Simulation summary

According to PBEsol, MoZr2Mg (P4/mmm) has a ΔH_f of -0.01 eV/atom. At the r²SCAN level, MgInSnSb (P4mm) shows a ΔH_f of -0.01 eV/atom. According to PET-MAD-S 1.6 (machine-learned potential), Bi2ZnZr6 (P-62m) has a ΔH_f of -0.40 eV/atom. According to r²SCAN, MnCd4Se4Te (I-4) has a ΔH_f of -0.75 eV/atom. According to r²SCAN, AuCoY2O6 (R-3) has a ΔH_f of -2.19 eV/atom. At the PBEsol level, VBaO3 (P-3m1) shows a ΔH_f of -2.80 eV/atom. At the HSE06 level, SnPAs2 (R3m) (remark: doubtful: it includes the strain energy of another functional's geometry) shows a ΔH_f of 0.23 eV/atom. According to LDA, Ni2CuSn (Pmmn) has a ΔH_f of -0.20 eV/atom. At the RPA@r2SCAN level, lithium rhodate(IV) (Immm) shows a ΔH_f of -1.50 eV/atom. At the r²SCAN level, NiPd5Co4 (P2/m) (remark: doubtful: it includes the strain energy of another functional's geometry) shows a ΔH_f of 0.05 eV/atom. At the PBEsol level, Ta2S5 (C2/c) shows a ΔH_f of -0.77 eV/atom. According to RPA@PBEsol, CuW2Ta (Fm-3m) (remark: doubtful: it includes the strain energy of another functional's geometry) has a ΔH_f of 0.45 eV/atom.